Simulation summary

We ran vdW-DF3-opt2 on the Au-Ag-In-Sn compound Au2Ag4In3Sn [Amm2] (remark: doubtful: it includes the strain energy of another functional's geometry) and found that its energy of mixing from AuAg2In2 and AuAg2Sn2 in the I4mm structure is 10.13 meV/atom.
We ran r²SCAN on the Au-Ag-In-Sn compound Au2Ag4InSn3 [Amm2] (remark: doubtful: the cell and its end members may not have kept one structure) and found that its energy of mixing from AuAg2In2 and AuAg2Sn2 in the I4mm structure is 11.87 meV/atom.